Within LAK on r2SCAN geometries, an O atom (bonded to 3 In; 3.19 Å from the defect) at an O vacancy holding one H (charge -1; as H on metal; the missing O was bonded to 2 In and 1 Ga; nearest metals In at 1.9 Å, In at 2.5 Å, Ga at 3.1 Å, Ga at 3.7 Å and Ga at 3.8 Å) in am-InGaZnO4 (remark: such values missed their lab check; a learned potential made the glass; it may ionize in a larger cell; metals trap two of the electrons, and in HSE06 such forms are almost never as stable as charge +1; the sign means little, as η is near 1) is found to have a quadrupole coupling C_Q of ¹⁷O of -4.66 MHz. An O atom (bonded to 3 In; 2.65 Å from the defect) at interstitial H (charge +1; as a hydroxyl; nearest metals In at 2.6 Å, In at 2.7 Å, In at 2.9 Å, In at 3.0 Å and In at 3.2 Å) in a-InZnO (In:Zn = 5:1) was studied in HSE06 on r2SCAN geometries (remark: such values missed their lab check; a learned potential made the glass), where its quadrupole coupling C_Q of ¹⁷O equals 5.43 MHz. An O atom (bonded to 1 In, 1 Ga and 1 Zn; 3.86 Å from the defect) at interstitial H (charge +1; as a hydroxyl; nearest metals Ga at 2.4 Å, In at 2.5 Å, Ga at 2.5 Å, Zn at 2.6 Å and Ga at 2.9 Å) in amorphous In-Ga-Zn oxide (In:Ga:Zn = 2:2:1) was studied in HSE06 on r2SCAN geometries (remark: such values missed their lab check; a learned potential made the glass), where its quadrupole coupling C_Q of ¹⁷O equals 5.10 MHz. An O atom (bonded to 2 In and 2 Ga; 3.61 Å from the defect) at interstitial H (charge +1; as a hydroxyl; nearest metals In at 2.4 Å, In at 2.5 Å, In at 2.6 Å, Ga at 3.1 Å and In at 3.1 Å) in amorphous In-Ga-Zn oxide (In:Ga:Zn = 3:1:1) was studied in HSE06 on r2SCAN geometries (remark: such values missed their lab check; a learned potential made the glass), where its quadrupole coupling C_Q of ¹⁷O equals 4.48 MHz. An O atom (bonded to 2 In and 2 Zn at 2.02 to 2.14 Å) in a-InZnO (In:Zn = 1:2) (sample 1, generated by quenching, no defect introduced) was studied in r2SCAN (remark: such values missed their lab check; a learned potential made the glass), where its quadrupole coupling C_Q of ¹⁷O equals -1.82 MHz and its field-gradient asymmetry η equals 0.78. An O atom (bonded to 2 In, 1 Ga and 1 Zn at 1.88 to 2.23 Å) in amorphous oxide with a metal composition of In:Ga:Zn = 2:1:2 (sample 1, generated by quenching, no defect introduced) was studied in HSE06 on r2SCAN geometries (remark: such values missed their lab check; a learned potential made the glass; the sign means little, as η is near 1), where its quadrupole coupling C_Q of ¹⁷O equals 3.15 MHz. An O atom (bonded to 1 In, 1 Ga and 1 Zn; 2.65 Å from the defect) at an O vacancy (charge +2; the missing O was bonded to 1 In, 1 Ga and 2 Zn; nearest metals Zn at 2.1 Å, Zn at 2.2 Å, In at 2.4 Å, Ga at 2.5 Å and In at 3.0 Å) in amorphous oxide with a metal composition of In:Ga:Zn = 2:1:3 was studied in r2SCAN (remark: such values missed their lab check; a learned potential made the glass), where its quadrupole coupling C_Q of ¹⁷O equals 6.50 MHz and its field-gradient asymmetry η equals 0.39. Within HSE06 on r2SCAN geometries, an O atom (bonded to 1 In and 3 Zn; 3.02 Å from the defect) at an O vacancy (charge +2; the missing O was bonded to 1 In, 1 Ga and 2 Zn; nearest metals Zn at 2.1 Å, In at 2.5 Å, Ga at 2.6 Å, Zn at 2.7 Å and Zn at 3.5 Å) in amorphous oxide with a metal composition of In:Ga:Zn = 4:2:3 (remark: such values missed their lab check; a learned potential made the glass; includes a lasting rearrangement of the glass) is found to have a quadrupole coupling C_Q of ¹⁷O of 2.21 MHz. Within HSE06 on r2SCAN geometries, an O atom (bonded to 2 In and 2 Zn; 2.63 Å from the defect) at an O vacancy (charge +2; the missing O was bonded to 4 In; nearest metals In at 2.2 Å, In at 2.5 Å, In at 2.6 Å, In at 2.6 Å and Zn at 2.9 Å) in a-InZnO (In:Zn = 1:3) (remark: such values missed their lab check; a learned potential made the glass) is found to have a quadrupole coupling C_Q of ¹⁷O of 4.15 MHz. An O atom (bonded to 2 Ga and 1 Zn at 1.85 to 1.90 Å) in amorphous oxide with a metal composition of In:Ga:Zn = 1:3:6 (sample 4, generated by quenching, no defect introduced) was studied in LAK on r2SCAN geometries (remark: such values missed their lab check; a learned potential made the glass), where its quadrupole coupling C_Q of ¹⁷O equals 4.45 MHz. An O atom (bonded to 4 In at 2.08 to 2.56 Å) in amorphous In2O3 (defect-free, quenched sample 1) was studied in r2SCAN (remark: such values missed their lab check; a learned potential made the glass), where its quadrupole coupling C_Q of ¹⁷O equals 2.98 MHz and its field-gradient asymmetry η equals 0.79. An O atom (bonded to 2 In and 2 Zn; 3.00 Å from the defect) at an O vacancy (charge 0; the missing O was bonded to 3 In and 1 Ga; nearest metals In at 1.3 Å, Ga at 2.0 Å, In at 2.4 Å, In at 2.5 Å and Zn at 3.1 Å) in amorphous oxide with a metal composition of In:Ga:Zn = 1:2:1 was studied in r2SCAN (remark: such values missed their lab check; a learned potential made the glass), where its quadrupole coupling C_Q of ¹⁷O equals -1.95 MHz and its field-gradient asymmetry η equals 0.52.